1. GaN(10-10), with one F on each top Ga and one H on each top N, etch step *Ga + *NH + HF(g) + H2O(g) → *Ga-F + *NH-H + H2O(g) (HF splitting its H-F bond over Ga and NH, with H2O as the proton's relay), 0.99 nm² cell: r2SCAN+rVV10 (remark: the saddle covers only a later part of the step; charges from the smooth valence density) partial charge (Bader) on the reacting gallium at the transition state 1.84 e, partial charge (Bader) on the reacting nitrogen at the transition state -1.57 e, partial charge (Bader) on the reacting fluorine at the transition state -0.78 e, partial charge (Bader) on the reacting oxygen at the transition state -1.27 e